First-principles data

## an isolated pair of neutral Y and Ru atoms, lowest electronic state found, relative to the separate atoms
scalar-relativistic ωB97M-V results
remark: not checked against measurements
interaction energy (0.3 Å apart): 10311.5 eV
interaction energy (0.35 Å apart): 6986.4 eV
interaction energy (0.4 Å apart): 4972.7 eV
interaction energy (0.45 Å apart): 3493.2 eV
interaction energy (0.5 Å apart): 2506.6 eV
interaction energy (0.6 Å apart): 1402.6 eV

## Hf,C-codoped wurtzite Al0.75Sc0.25N with 4.17% of the cation sites occupied by Hf and 4.17% of the anion sites by C, stress-free, one quasi-random Al34Sc12Hf2C2N46 cell
PBEsol results
remark: not checked against measurements
lattice constant a: 3.263 Å
lattice constant c: 4.963 Å

## Ni2Si [Pnma]
optB88-vdW//rev-vdW-DF2 results
harmonic enthalpy of formation at 298 K: -0.466 eV/atom

## gaseous HfH2F⁻, singlet, anion of: fluorodihydridohafnium
ωB97X-D3(BJ) results
harmonic wavenumber (mode 1 of 6 in ascending order): 197 cm-1
harmonic wavenumber (mode 2 of 6 in ascending order): 337 cm-1
harmonic wavenumber (mode 3 of 6 in ascending order): 400 cm-1
harmonic wavenumber (mode 4 of 6 in ascending order): 568 cm-1
harmonic wavenumber (mode 5 of 6 in ascending order): 1342 cm-1
harmonic wavenumber (mode 6 of 6 in ascending order): 1466 cm-1

## wurtzite ZnO [P6_3mc], Ga_Zn-V_Zn associate, charge 0, spin 1/2, about C1 symmetry, nucleus: Ga with 4 O at 1.80 to 1.90 Å, part of the defect, 4.77 Å from the atom with the most spin
DD-PBE0 on HSE06 geometries results
quadrupole coupling eQVzz/h of ⁶⁹Ga: -21.7 MHz
net spin on the atom (in its Voronoi cell): 0.000 electrons

## N_O defect in amorphous In2O3
r2SCAN results
remark: a learned potential made the glass; not checked against measurements, and a related check on crystals missed; the sites that gave a value needn't be typical
standard deviation over sites of the reaction energy of filling the O vacancy (from ½N2, charge 0 when empty and -1 when filled, Fermi level at the conduction band minimum): 0.36 eV
standard deviation over sites of the reaction energy of filling the O vacancy (from ½N2, charge +2 when empty and -1 when filled, Fermi level at the conduction band minimum): 0.72 eV

## Pca21 Hf0.5Zr0.5O2(001) capacitor with NiO2-terminated LaNiO3(001) electrodes under short-circuit boundary conditions, 8 cation planes thick, ordered alloy, cubic perovskite LaNiO3 strained to fit the film, abrupt single-domain model, polarization counted from cubic fluorite
spin-polarized r2SCAN+rVV10 on geometries relaxed without spin results
remark: the same calculation in r2SCAN+rVV10 missed its lab check; the electrode is strained by up to 6.2%; an electrode reconstructed; a band edge is near the Fermi level in r2SCAN+rVV10, so carriers may spill into the film; includes any change in the interface's bonding
change in the electron barrier on polarization switching (pointing away from the electrode minus toward it): 0.35 eV

## 3-layer stack of MoSi2N4 in AbBcBbA BcCaCcB CbBaBbC stacking, sites lettered from the bottom, anions in capitals
r2SCAN+rVV10 results
lattice constant (fixed at the lone layer's): 2.891 Å

## (111)-oriented Al3Sc–C–Al3Sc sandwich with AuCu3-type leads and 3.5 interlayer atoms per nm², listed from the bottom up, close-packed rows parallel, the two leads aligned
RPBE results
remark: the same calculation in r2SCAN missed its lab check; an idealized interface; a lower structure may exist
work of separation (at the weakest cut): 2.02 J/m²

## Si-C bond-breaking step in wet etching of low-k OSG (modeled by the SiF3-CH3 cluster) by aqueous F⁻, no further explicit waters, etchant at 1 mol/L, associative path
DLPNO-CCSD(T)/CBS//B3LYP-D4 plus ωB97M-V/SMD solvation results
remark: this method missed its lab check; with so few waters the separated reactants lie too high, so the etchant seems too reactive
Gibbs energy of the reactant complex relative to the separated reactants (25 °C): 16.3 kJ/mol
Gibbs energy of the intermediate relative to the separated reactants (adduct, 25 °C): -86.3 kJ/mol

## gallium diffusion in bulk face-centered cubic aluminum
PBEsol results
remark: the same calculation in r2SCAN missed its lab check
migration barrier of the pair of substitutional Ga and a vacancy on Al sites: 0.63 eV

## the 180° domain wall on (10-10) in wurtzite Al0.833B0.167N, the zigzag inversion boundary IDB*, one random arrangement of 216 sites
r2SCAN+rVV10 results
lattice constant a (of a single domain): 3.022 Å
lattice constant c (of a single domain): 4.840 Å

## Cr–Y pair (neutral atoms, isolated), lowest electronic state found
scalar-relativistic r2SCAN results
energy of the next electron configuration found above the lowest (0.25 Å apart): 0.92 eV
energy of the next electron configuration found above the lowest (0.3 Å apart): 0.18 eV
energy of the next electron configuration found above the lowest (0.35 Å apart): 0.70 eV
energy of the next electron configuration found above the lowest (0.45 Å apart): 0.40 eV
energy of the next electron configuration found above the lowest (1 Å apart): 0.13 eV
energy of the next electron configuration found above the lowest (1.1 Å apart): 0.66 eV

## TiC [Fm-3m], diffusion of interstitial B
RPBE on rescaled r2SCAN geometries results
remark: not checked against measurements
migration barrier for diffusion in three dimensions (without zero-point energy): 1.29 eV
migration barrier for diffusion in three dimensions (with zero-point energy from r2SCAN): 1.30 eV

## W2C [P-31m], V_C⁰, the lowest of the inequivalent C sites, removed C referred to the pure element
r2SCAN results
remark: not checked against measurements
formation energy: 0.09 eV

## in-plane S divacancy in free-standing puckered monolayer SnS
rev-vdW-DF2 results
remark: one charge is never the lowest in HSE06 (negative U); an unsure charge correction; such values missed their lab check
transition level above valence band (+2/+1): 0.44 eV
transition level below conduction band (+2/+1): 1.07 eV
transition level relative to the vacuum level (+2/+1): -4.35 eV

## gas-phase reaction HfH(NMe2)3 → Hf(NMe2)3 + H
a collision-limit estimate on ωB97M(2)//PBE0-D3(BJ) results
remark: not checked against measurements
log10 of an upper bound on the high-pressure rate constant in s⁻¹ (200 °C): -21.8
log10 of an upper bound on the high-pressure rate constant in s⁻¹ (300 °C): -15.1
log10 of an upper bound on the high-pressure rate constant in s⁻¹ (400 °C): -10.4

## α-quartz SiO2 [P3221], B on Si's site next to C on O's site, charge 0, spin 1/2, about C1 symmetry, nucleus: O with 1 C at 1.38 Å and 1 Si at 1.63 Å, 1.38 Å from the atom with the most spin
HSE06 results
net p spin on the atom (in its PAW sphere): 0.086 electrons

## amorphous SiBCN with 8% H (modelled as Si28B24N54C8H10), reaction Si-C + HF → Si-F + H-C of one molecule with one Si-C bond, at one 1.9 Å bond picked for a low transition state, with the attacked Si bonded to 3 N and 1 C, and the leaving C to 2 B and 2 Si at angles of 91°, 109° and 118° to the bond, before the molecule comes
r2SCAN+rVV10 results
remark: the glass is a bond-switching model
Bader charge of the attacked Si: 2.98 e
Bader charge of the leaving C: -2.61 e

## interstitial O in amorphous In-Ga-Zn oxide (In:Ga:Zn = 4:1:1), at a site where it rests at charge 0 as a peroxide ion, with O bonded to Zn at 2.01 Å, In at 2.21 Å, In at 2.65 Å, and O bonded to In at 2.20 Å, In at 2.26 Å
DD-PBE0 results
remark: a learned potential made the glass; not checked against measurements, and a related check on crystals missed; a single hole may be bound too weakly; one site in one model; includes a lasting rearrangement of the glass
effective correlation energy U: -0.99 eV

## aqueous-phase reaction between OH⁻ and SiH2(OH)–OSiH3 (hydrogen silsesquioxane cluster model) that breaks the Si–O bond, 3 further explicit waters, etchant at 1 mol/L, associative path
PBE0-D3(BJ)/SMD//B3LYP-D4 results
remark: this method missed its lab check
Gibbs energy barrier at 25 °C (largest rise from the reactants or any minimum reached first): 48.7 kJ/mol
log10 of the Eyring rate per bond in s⁻¹ (25 °C, 1 mol/L of etchant): 4.3

## monoclinic HfO2(001) after amination, with 3.8 bridging NH2 and 3.8 bridging OH per nm², etch step *Hf + *OH + HF(g) + HF(g) → *Hf-F + HF(g) + H2O(g) (HF turning OH into H2O, with a second HF as the proton's relay), 1.06 nm² cell
ωB97M-V//r2SCAN+rVV10 results
remark: not checked against measurements; no saddle was found; other bonds change too; the surface is metastable, as it has a lower form
overall barrier (largest rise from any state to a later one, desorption included): 1.87 eV

## Co–Lu pair (neutral atoms, isolated), lowest electronic state found, relative to the separate atoms
scalar-relativistic CCSD(T) results
remark: not checked against measurements
interaction energy (0.3 Å apart): 10473.9 eV
interaction energy (0.35 Å apart): 6934.7 eV
interaction energy (0.4 Å apart): 4669.1 eV
interaction energy (1.6 Å apart): 2.227 eV
interaction energy (1.8 Å apart): -0.682 eV
interaction energy (2 Å apart): -1.327 eV

## anatase TiO2 with 1 Zn for Ti and 2 Ta for Ti in 8 formula units, lowest arrangement found, stress-free, space group Cm
DD-PBE0 on r2SCAN+rVV10 geometries results
remark: not checked against measurements
theoretical band gap: 3.64 eV